First-principles data

Zr-doped monoclinic HfO₂ (space group P21/c), 25% of cation sites, with the dopants filling adjacent cation planes one after another normal to the b axis of the polar phase (supercell of Hf₂₄Zr₈O₆₄, σij = 0 for all components) was studied in r2SCAN, where its mean static k value at fixed strain equals 18.2, its smallest principal value of εr^S (static) equals 15.0, its middle eigenvalue of the static dielectric tensor at fixed strain equals 18.9 and its largest principal static dielectric constant at fixed strain equals 20.7.
Within LDA, polar Pca2₁ HfO₂ containing Gd on 6.25% of cation sites together with compensating O-site vacancies on 1.56% of O sites ((111) film, εxx = εyy = -2%, single SQS cell (Hf₃₀Gd₂O₆₃)) (remark: not checked against measurements) is found to have a mean static k value at fixed strain of 20.6, a clamped out-of-plane dielectric constant of the film (static) of 21.5, a mean high-frequency relative permittivity of 5.12, a static k value along the long a-axis at fixed strain of 18.2, a clamped static relative permittivity along b of 22.0 and a polar-axis (c) static dielectric constant, strain-clamped of 21.7.
Within PBEsol, SrSnO₃ perovskite ((111) epilayer, in-plane strain +2%, space group P21/c, pseudocubic a ≤ b ≤ c, monodomain, strain clamped, T = 0 K) (remark: not checked against measurements) is found to have an average static dielectric constant of 18.2, a static out-of-plane permittivity of 16.6, a static dielectric constant along a of 17.5, a static relative permittivity along the b axis of 17.5 and a total (ionic + electronic) dielectric constant in the c direction of 19.5.
Within PBEsol, O-deficient, In-doped monoclinic ZrO₂ (P21/c), 6.25% of cation sites holding In and 1.56% of O sites empty for charge neutrality (εxx = εyy = +2% referred to the polar phase's (111) plane, this phase's own lowest-energy orientation, one SQS realization, Zr₃₀In₂O₆₃) (remark: not checked against measurements) is found to have a mean static k value at fixed strain of 21.7, a static permittivity normal to the film at fixed strain, with its long axis at about 55° to the film's normal, its twofold axis at about 55° to the film's normal and the normal within its obtuse angle of 22.2, a mean high-frequency relative permittivity of 5.42, a smallest principal value of εr^S (static) of 18.4, a middle eigenvalue of the static dielectric tensor at fixed strain of 22.9 and a largest principal static dielectric constant at fixed strain of 23.9.
O-deficient, Sc-doped monoclinic Hf₀.₅Zr₀.₅O₂ (P21/c), 12.5% of cation sites holding Sc and 3.12% of O sites empty for charge neutrality (εxx = εyy = 0% referred to the polar phase's (001) plane, this phase's own lowest-energy orientation, one SQS realization, Hf₁₄Zr₁₄Sc₄O₆₂) was studied in r2SCAN (remark: not checked against measurements), where its mean static k value at fixed strain equals 18.1, its static relative permittivity perpendicular to the film plane, strain held fixed, long axis along the normal and twofold axis lying in the plane equals 16.0, its mean high-frequency relative permittivity equals 4.62, its smallest principal value of εr^S (static) equals 15.5, its middle eigenvalue of the static dielectric tensor at fixed strain equals 19.2 and its largest principal static dielectric constant at fixed strain equals 19.6.
P21/c Hf₀.₅Zr₀.₅O₂ co-doped with 6.25% Al and 3.12% Ce on the cation sublattice, charge-compensated by vacancies on 1.56% of O sites (unstressed, disorder represented by a single Zr₁₅Hf₁₄Al₂CeO₆₃ quasirandom cell) was studied in r2SCAN, where its mean static k value at fixed strain equals 19.6, its smallest principal value of εr^S (static) equals 16.8, its middle eigenvalue of the static dielectric tensor at fixed strain equals 20.7 and its largest principal static dielectric constant at fixed strain equals 21.2.
the tetragonal polymorph of ZrO₂ (P42/nmc) with germanium replacing 6.25% of the host cations (εxx = εyy = -1% referred to the polar phase's (111) plane, this phase's own lowest-energy orientation, one SQS realization, Zr₃₀Ge₂O₆₄) was studied in r2SCAN (remark: the same calculation in r2SCAN+rVV10 missed its lab check; functionals disagree widely), where its mean static k value at fixed strain equals 66.2, its out-of-plane static permittivity at fixed strain, fourfold axis about 55° from the film normal equals 92.7, its smallest principal value of εr^S (static) equals 18.7, its middle eigenvalue of the static dielectric tensor at fixed strain equals 46.0 and its largest principal static dielectric constant at fixed strain equals 134.0.
polar orthorhombic (space group No. 29) Hf₀.₅Zr₀.₅O₂ with Mg on 3.12% of cation sites, compensating V_O on 1.56% and uncompensated V_O on 3.12% of O sites (unstressed, disorder represented by a single Zr₁₆Hf₁₅MgO₆₁ quasirandom cell) was studied in HSE06 (remark: not checked against measurements), where its mean static k value at fixed strain equals 23.9, its mean high-frequency relative permittivity equals 4.78, its static k value along the long a-axis at fixed strain equals 20.2, its clamped static relative permittivity along b equals 25.2 and its polar-axis (c) static dielectric constant, strain-clamped equals 26.4.
Within PBEsol, polar orthorhombic (Pca21) HfO2 with Si on 3.12% of the cation sites and Ti on 3.12% of the cation sites (stress-free, one quasi-random Hf30SiTiO64 cell) is found to have a mean static k value at fixed strain of 25.9, a static k value along the long a-axis at fixed strain of 21.4, a clamped static relative permittivity along b of 29.7 and a polar-axis (c) static dielectric constant, strain-clamped of 26.6.
Within r²SCAN+rVV10, polar orthorhombic (Pca21) Hf0.5Zr0.5O2 with C on 6.25% of the cation sites (stress-free, one quasi-random Hf15Zr15C2O64 cell) is found to have a mean static k value at fixed strain of 21.5, a static k value along the long a-axis at fixed strain of 19.3, a clamped static relative permittivity along b of 21.8 and a polar-axis (c) static dielectric constant, strain-clamped of 23.3.
Within LDA, polar orthorhombic ZrO₂ (space group 29) with a cation-site Ti fraction of 12.5% ((001) film, εxx = εyy = 0%, single SQS cell (Zr₂₈Ti₄O₆₄)) (remark: not checked against measurements) is found to have a mean static k value at fixed strain of 28.6, a clamped out-of-plane dielectric constant of the film (static) of 30.2, a mean high-frequency relative permittivity of 5.78, a static k value along the long a-axis at fixed strain of 24.2, a clamped static relative permittivity along b of 31.3 and a polar-axis (c) static dielectric constant, strain-clamped of 30.2.
Within PBEsol, tetragonal (P42/nmc) ZrO2 with Al on 12.5% of the cation sites, Si on 6.25% of the cation sites and compensating vacancies on 3.12% of the O sites (stress-free, one quasi-random Zr26Al4Si2O62 cell) (remark: the same calculation in r2SCAN+rVV10 missed its lab check) is found to have a mean static k value at fixed strain of 32.1, a smallest principal value of εr^S (static) of 21.2, a middle eigenvalue of the static dielectric tensor at fixed strain of 36.9 and a largest principal static dielectric constant at fixed strain of 38.2.
polar orthorhombic (Pca21) ZrO2 with Al on 12.5% of the cation sites and F on 6.25% of the anion sites (stress-free, one quasi-random Zr28Al4O60F4 cell) was studied in r2SCAN (remark: the polar phase is strongly distorted; a more distorted form of the stress-free polar phase is lower; linear only in small fields), where its mean static k value at fixed strain equals 30.4, its static k value along the long a-axis at fixed strain equals 19.0, its clamped static relative permittivity along b equals 30.5 and its polar-axis (c) static dielectric constant, strain-clamped equals 41.7.
O-deficient, Ba-doped monoclinic HfO₂ (P21/c), 3.12% of cation sites holding Ba and 1.56% of O sites empty for charge neutrality (εxx = εyy = +1% referred to the polar phase's (001) plane, this phase's own lowest-energy orientation, one SQS realization, Hf₃₁BaO₆₃) was studied in r²SCAN+rVV10 (remark: not checked against measurements), where its mean static k value at fixed strain equals 18.3, its static relative permittivity perpendicular to the film plane, strain held fixed, long axis along the normal and twofold axis lying in the plane equals 15.5, its mean high-frequency relative permittivity equals 4.59, its smallest principal value of εr^S (static) equals 15.0, its middle eigenvalue of the static dielectric tensor at fixed strain equals 19.7 and its largest principal static dielectric constant at fixed strain equals 20.1.
Within r²SCAN+rVV10, P42/nmc-phase Hf₀.₅Zr₀.₅O₂ whose cation sites are 3.12% Be and whose O sites are 1.56% vacant, the vacancies compensating the dopant (εxx = εyy = 0% referred to the polar phase's (111) plane, this phase's own lowest-energy orientation, one SQS realization, Zr₁₆Hf₁₅BeO₆₃) (remark: this method missed its lab check; the tetragonal cell is distorted, and is tetragonal only on average) is found to have a mean static k value at fixed strain of 63.9, an out-of-plane static permittivity at fixed strain, fourfold axis about 55° from the film normal of 40.9, a smallest principal value of εr^S (static) of 19.9, a middle eigenvalue of the static dielectric tensor at fixed strain of 47.7 and a largest principal static dielectric constant at fixed strain of 124.2.
Within PBEsol, anatase TiO2 with 1 Al for Ti and 1 Cl for O in 8 formula units (lowest arrangement found, stress-free, space group P1, the ideal anatase cell's axes a ≤ b, single domain at 0 K and fixed strain) (remark: the same calculation in r2SCAN+rVV10 missed its lab check; the cell is polar, so this may be a frozen ferroelectric's response) is found to have an average static dielectric constant of 44.8, a static dielectric constant along a of 42.2, a static relative permittivity along the b axis of 61.3 and a total (ionic + electronic) dielectric constant in the c direction of 31.0.
perovskite CaZrO3 ((111) film at -2% biaxial strain, space group P21/c, pseudocubic axes a ≤ b ≤ c, single domain at 0 K and fixed strain) was studied in LDA (remark: not checked against measurements), where its average static dielectric constant equals 32.8, its static out-of-plane permittivity equals 37.1, its static dielectric constant along a equals 43.6, its static relative permittivity along the b axis equals 27.5 and its total (ionic + electronic) dielectric constant in the c direction equals 27.5.
Within LDA, P21/c Hf₀.₅Zr₀.₅O₂ co-doped with 12.5% Y and 6.25% Ti on the cation sublattice, charge-compensated by vacancies on 3.12% of O sites (unstressed, disorder represented by a single Hf₁₃Zr₁₃Y₄Ti₂O₆₂ quasirandom cell) is found to have a mean static k value at fixed strain of 18.8, a smallest principal value of εr^S (static) of 15.4, a middle eigenvalue of the static dielectric tensor at fixed strain of 19.5 and a largest principal static dielectric constant at fixed strain of 21.4.
Within r2SCAN, P42/nmc-phase ZrO₂ whose cation sites are 6.25% Cr and whose O sites are 1.56% vacant, the vacancies compensating the dopant (unstressed, disorder represented by a single Zr₃₀Cr₂O₆₃ quasirandom cell) (remark: the same calculation in r2SCAN+rVV10 missed its lab check) is found to have a mean static k value at fixed strain of 60.9, a smallest principal value of εr^S (static) of 18.9, a middle eigenvalue of the static dielectric tensor at fixed strain of 77.3 and a largest principal static dielectric constant at fixed strain of 86.5.
the tetragonal P42/nmc phase of ZrO₂ with 3.12% of the O sublattice left vacant without charge compensation (supercell of Zr₃₂O₆₂, σij = 0 for all components) was studied in LDA (remark: the same calculation in r2SCAN+rVV10 missed its lab check), where its mean static k value at fixed strain equals 41.1, its smallest principal value of εr^S (static) equals 20.6, its middle eigenvalue of the static dielectric tensor at fixed strain equals 50.2 and its largest principal static dielectric constant at fixed strain equals 52.5.
the rutile polymorph of TiO₂ ((110)-oriented single-domain P42/mnm film, biaxial misfit strain um = 0%, parent rutile axes ordered a ≤ b, 0 K, fixed-strain boundary conditions) was studied in LDA (remark: the same calculation in r2SCAN+rVV10 missed its lab check; undoped rutile TiO2 comes out much too soft), where its average static dielectric constant equals 243, its static out-of-plane permittivity equals 196, its static dielectric constant along a equals 196, its static relative permittivity along the b axis equals 196 and its total (ionic + electronic) dielectric constant in the c direction equals 336.
Within r2SCAN, polar orthorhombic (Pca21) ZrO2 with N on 3.12% of the anion sites and F on 3.12% of the anion sites (supercell of Zr₃₂O₆₀N₂F₂, σij = 0 for all components) is found to have a mean static k value at fixed strain of 25.2, a static k value along the long a-axis at fixed strain of 21.8, a clamped static relative permittivity along b of 26.4 and a polar-axis (c) static dielectric constant, strain-clamped of 27.5.
Within HSE06, monoclinic (P21/c) ZrO2 with Ba on 3.12% of the cation sites and compensating vacancies on 1.56% of the O sites (stress-free, one quasi-random Zr31BaO63 cell) is found to have a mean static k value at fixed strain of 19.8, a smallest principal value of εr^S (static) of 16.8, a middle eigenvalue of the static dielectric tensor at fixed strain of 20.9 and a largest principal static dielectric constant at fixed strain of 21.7.
polar orthorhombic Hf₀.₅Zr₀.₅O₂ (space group 29) with a cation-site Ge fraction of 9.38% (unstressed, disorder represented by a single Zr₁₅Hf₁₄Ge₃O₆₄ quasirandom cell) was studied in HSE06 (remark: the polar phase is strongly distorted), where its mean static k value at fixed strain equals 27.9, its static k value along the long a-axis at fixed strain equals 19.3, its clamped static relative permittivity along b equals 31.2 and its polar-axis (c) static dielectric constant, strain-clamped equals 33.3.